Calculated properties

## PSiZr3 (Cmcm)
HSE results
incompressibility: 132 GPa

## PtV4 (Fmmm), at a pressure of 12 GPa
MACE-MPA-0 (machine-learned potential) results
incompressibility: 257 GPa

## Ni2Se3 (R-3m)
rVV10 results
incompressibility: 69 GPa

## Cu2TiZn (P4/mmm)
GGA-PBEsol results
incompressibility: 139 GPa

## Na2CaBe2F8 (R-3m)
PET-MAD-S 1.6 (machine-learned potential) results
incompressibility: 62 GPa

## Ag2Al2CoCuTi2 (P-4m2)
GGA-PBEsol results
incompressibility: 146 GPa

## AgAu8 (I4/mmm)
PET-OMAD-S (machine-learned potential) results
incompressibility: 153 GPa

## Pd2Si (Fm-3m)
PET-OMat-S (machine-learned potential) results
incompressibility: 157 GPa